crystal & system & method & remark & result \\
\hline
gas-phase reaction Si(OMe)4 + H2O → Si(OH)(OMe)3 + MeOH & - & CCSD(T)//PBE0-D3(BJ) & not checked against measurements & ΔrH(298 K) 4.6 kJ mol⁻¹ \\
gas-phase reaction Cu(Me-amd) → CuH + CH3NC(CH3)NCH2 & Me-amd: N,N'-dimethylacetamidinate & PBE0-D3(BJ) & not checked against measurements & heat of reaction, ΔH, at 298 K 168.4 kJ mol⁻¹; ΔrS at 298 K, 1 bar 147 J/(mol K) \\
gas-phase reaction MoO2Br2 + Si(OH)(NH2)3 → MoO2(OSi(NH2)3)Br + HBr & second reactant: a molecular model of a silanol on nitride; surface modeled: silicon nitride & PW6B95-D3(BJ)//ωB97X-D3(BJ) & not checked against measurements; the new group bends back onto the metal, which a surface may not allow & reaction enthalpy ΔH$_{r}$ (298 K) -8.4 kJ mol⁻¹ \\
gas-phase reaction Ga(tBu)3 + H2O → Ga(tBu)2(OH) + isobutane & - & ωB97M(2)//PBE0-D3(BJ) & not checked against measurements & ΔrH(298 K) -110.4 kJ mol⁻¹ \\
protonolysis reaction WCl$_{5}$ + HN(CH$_{3}$)$_{2}$ → W(N(CH$_{3}$)$_{2}$)Cl$_{4}$ + HCl in the gas phase & - & PBE0-D3(BJ)//ωB97X-D3(BJ) & the same calculation in ωB97M-V missed its lab check on transition metals' reaction enthalpies; strong spin-orbit coupling is left out & reaction enthalpy ΔH$_{r}$ (298 K) -28.2 kJ mol⁻¹ \\
gas-phase reaction Y(vinyl)3 → YH(vinyl)2 + C2H2 & - & PBE0-D3(BJ) & not checked against measurements & ΔrH(298 K) 210.0 kJ mol⁻¹; molar reaction entropy Δ_rS_m at 298 K and 1 bar 137 J/(mol K) \\
gas-phase reaction MoOF3 → MoOF2 + F & - & ωB97M-V//PBE0-D3(BJ) & - & heat of reaction, ΔH, at 298 K 447.8 kJ mol⁻¹ \\
the gas-phase reaction Ga(nBu)Cl2 → GaHCl2 + C4H8 & C4H8: 1-butene & CCSD(T)//PBE0-D3(BJ) & not checked against measurements & ΔrH(298 K) 121.2 kJ mol⁻¹ \\
gas-phase insertion reaction of SiH$_{2}$ with ScBr$_{3}$ giving Sc(SiH$_{2}$Br)Br$_{2}$ & - & CCSD(T)//ωB97X-D3(BJ) & the same calculation in ωB97M-V missed its lab check on transition metals' reaction enthalpies; the bond is only partly broken in the product & reaction enthalpy ΔH$_{r}$ (298 K) -168.1 kJ mol⁻¹ \\
gas-phase reaction SiH2I2 + H2O → SiH2I(OH) + HI & - & ωB97M-V//PBE0-D3(BJ) & - & ΔrH(298 K) -20.5 kJ mol⁻¹; Gibbs free energy of reaction at 298 K and 1 bar -23 kJ mol⁻¹; Gibbs free energy of reaction at 500 K and 1 bar -25 kJ mol⁻¹; Gibbs free energy of reaction at 700 K and 1 bar -28 kJ mol⁻¹ \\
the gas-phase reaction Ir(MeCp)(C2H4)2 + NH3 → Ir(NH2)(C2H4)2 + MeCpH & - & r²SCAN-D4//PBE0-D3(BJ) & not checked against measurements & ΔrH(298 K) 203.3 kJ mol⁻¹ \\
gas-phase reaction SiH3CH3 → SiHCH3 + H2 & - & ωB97M(2)//PBE0-D3(BJ) & not checked against measurements & heat of reaction, ΔH, at 298 K 238.6 kJ mol⁻¹ \\
the gas-phase reaction Zn(iPr-amd)(C2H5) → Zn(iPr-amd) + C2H5 & iPr-amd: N,N'-diisopropylacetamidinate & ωB97M-V//PBE0-D3(BJ) & not checked against measurements & heat of reaction, ΔH, at 298 K 287.3 kJ mol⁻¹ \\
the gas-phase reaction HN(CH3)2 + Si(CH3)(OSiH3)3 → CH4 + Si(OSiH3)3(N(CH3)2) & second reactant: a molecular model of a methyl; surface modeled: a low-k organosilicate & ωB97M-V//ωB97X-D3(BJ) & not checked against measurements & reaction enthalpy ΔH$_{r}$ (298 K) -66.4 kJ mol⁻¹; ΔG$_{r}$ at 1 bar and 100 °C -59.4 kJ mol⁻¹; ΔG$_{r}$ at 1 bar and 200 °C -56.7 kJ mol⁻¹; ΔG$_{r}$ at 1 bar and 300 °C -53.9 kJ mol⁻¹; ΔG$_{r}$ at 1 bar and 400 °C -50.9 kJ mol⁻¹ \\
the gas-phase reaction SiCl3OCH3 → SiHCl3 + HCHO & - & rev-vdW-DF2//PBE0-D3(BJ) & - & heat of reaction, ΔH, at 298 K 185.8 kJ mol⁻¹ \\
gas-phase reaction CH2C(NH2)NH2 → CHCNH2 + NH3 & - & optB88-vdW//PBE0-D3(BJ) & not checked against measurements & heat of reaction, ΔH, at 298 K 166.0 kJ mol⁻¹ \\
gas-phase reaction As(NHMe)3 → AsH(NHMe)2 + HN=CH2 & - & r²SCAN-D4//PBE0-D3(BJ) & not checked against measurements & ΔrH(298 K) 119.7 kJ mol⁻¹ \\
gas-phase reaction TiCl3(OiPr) → TiCl3(OH) + propene & - & PBE0-D3(BJ) & not checked against measurements & ΔrH(298 K) 98.8 kJ mol⁻¹; molar reaction entropy Δ_rS_m at 298 K and 1 bar 187 J/(mol K) \\
the gas-phase oxygen transfer WO2Cl2 + CO → WOCl2 + CO2 & - & PBE0-D3(BJ)//ωB97X-D3(BJ) & the same calculation in ωB97M-V missed its lab check on transition metals' reaction enthalpies; strong spin-orbit coupling is left out & reaction enthalpy ΔH$_{r}$ (298 K) 96.3 kJ mol⁻¹ \\
gas-phase reaction ZrCl4 + H2O → ZrCl3(OH) + HCl & - & CCSD(T)//PBE0-D3(BJ) & not checked against measurements & ΔrH(298 K) 12.2 kJ mol⁻¹ \\
the gas-phase reaction Sn(NEt2)2 → SnH(NEt2) + EtN=CHMe & - & ωB97M(2)//PBE0-D3(BJ) & not checked against measurements & ΔrH(298 K) 105.1 kJ mol⁻¹ \\
vapor-phase ligand metathesis of TiCl$_{4}$ with Al(CH$_{3}$)$_{3}$ giving Ti(CH$_{3}$)Cl$_{3}$ and Al(CH$_{3}$)$_{2}$Cl & - & PW6B95-D3(BJ)//ωB97X-D3(BJ) & not checked against measurements & reaction enthalpy ΔH$_{r}$ (298 K) -17.4 kJ mol⁻¹ \\
vapor-phase conversion of NbI$_{5}$ and SiH$_{3}$ into NbI$_{4}$ and SiH$_{3}$I by an abstraction mechanism & - & PW6B95-D3(BJ)//ωB97X-D3(BJ) & the same calculation in ωB97M-V missed its lab check on transition metals' reaction enthalpies & reaction enthalpy ΔH$_{r}$ (298 K) -174.8 kJ mol⁻¹ \\
gas-phase reaction Hf(OMe)3(OiPr) → HfH(OMe)3 + Me2CO & - & PBE0-D3(BJ) & not checked against measurements & ΔrH(298 K) 211.5 kJ mol⁻¹; molar reaction entropy Δ_rS_m at 298 K and 1 bar 167 J/(mol K) \\
gas-phase reaction SiCl3OCH3 → SiCl3O + CH3 & - & r²SCAN+rVV10//PBE0-D3(BJ) & not checked against measurements & heat of reaction, ΔH, at 298 K 379.6 kJ mol⁻¹ \\
the gas-phase ligand exchange TaF5 + Al(N(CH3)2)3 → Ta(N(CH3)2)F4 + Al(N(CH3)2)2F & - & r²SCAN-D4//ωB97X-D3(BJ) & not checked against measurements & reaction enthalpy ΔH$_{r}$ (298 K) -50.9 kJ mol⁻¹ \\
the gas-phase reaction Pb(OtBu)4 → Pb(OH)(OtBu)3 + Me2C=CH2 & - & ωB97M-V//PBE0-D3(BJ) & not checked against measurements & ΔrH(298 K) 74.7 kJ mol⁻¹; Gibbs free energy of reaction at 298 K and 1 bar 11 kJ mol⁻¹; Gibbs free energy of reaction at 500 K and 1 bar -35 kJ mol⁻¹; Gibbs free energy of reaction at 700 K and 1 bar -81 kJ mol⁻¹ \\
gas-phase reaction TiBr4 + H2S → TiBr3(SH) + HBr & - & CCSD(T)//PBE0-D3(BJ) & not checked against measurements & ΔrH(298 K) 54.6 kJ mol⁻¹ \\
gas-phase reaction BCl$_{3}$ + HCOOH → BCl$_{2}$OCHO + HCl & - & r²SCAN-D4//ωB97X-D3(BJ) & - & reaction enthalpy ΔH$_{r}$ (298 K) -11.4 kJ mol⁻¹ \\
the gas-phase ligand exchange SiBr4 + AlH(CH3)2 → SiHBr3 + Al(CH3)2Br & - & r²SCAN-D4//ωB97X-D3(BJ) & not checked against measurements & reaction enthalpy ΔH$_{r}$ (298 K) -94.4 kJ mol⁻¹ \\
gas-phase reaction InMe2(NEt2) → InHMe2 + EtN=CHMe & - & CCSD(T)//PBE0-D3(BJ) & not checked against measurements & ΔrH(298 K) 95.3 kJ mol⁻¹ \\
gas-phase reaction Al(CH3CH(CH2)CH3)2Cl → Al(CH3CH(CH2)CH3)(CH3CHCH2)Cl + CH3 & - & ωB97M-V//PBE0-D3(BJ) & not checked against measurements & heat of reaction, ΔH, at 298 K 326.3 kJ mol⁻¹ \\